First-principles data

PBEsol ΔSCF on r2SCAN+rVV10 geometries gives a surface P atom (bonded to 3 In, and to Ga of the adsorbate; 0.3 Å below the adsorbate-free surface's top heavy atom) beside reacted GaMe3 (split into C2H6Ga (on P) and CH3 (on In)) on clean InP(110) (coverage 0.68 × 10¹⁴ cm⁻²) (remark: its lab check passed, but had no case like this; other products may be lower) a core-level P 2p3/2 binding energy (from the vacuum level of the adsorbate-free surface, calibrated to one measured line) of 133.76 eV and a core-level P 2p3/2 binding-energy shift (relative to the substrate's own line) of 0.25 eV.
RPBE ΔSCF on r2SCAN+rVV10 geometries predicts that a P atom (in PH2; bonded to 2 H, and to Si and Ti of the surface) of reacted PH3 (split into PH2 (on Si and Ti) and H (on Si and Ti)) on bare, unpassivated (001) surface of the C54 polymorph of TiSi2 (coverage 0.64 × 10¹⁴ cm⁻²) (remark: its lab check passed, but had no case like this; the thin slab distorts; the surface is metastable, as it has a lower form; other products may be lower) has a core-level P 2p3/2 binding energy (from the Fermi level, calibrated to one measured line) of 129.81 eV.
PBEsol ΔSCF on r2SCAN+rVV10 geometries gives a P atom (bonded to 3 H, and to Hf of the surface) of intact adsorbed PH3 on bare monoclinic HfO2(-111) (coverage 0.76 per nm²) (remark: its lab check passed, but had no case like this) a core-level P 2p3/2 binding energy (from the vacuum level of the adsorbate-free surface, calibrated to one measured line) of 136.58 eV.
RPBE ΔSCF on r2SCAN+rVV10 geometries predicts that a P atom (bonded to 5 F) of gaseous phosphorus pentafluoride (PF5) (free molecule) has a core-level P 2p3/2 binding energy (from the vacuum level, calibrated to one measured line) of 144.00 eV and a core-level P 2p3/2 binding-energy shift (relative to P bonded to 3 H in gaseous PH3) of 6.96 eV.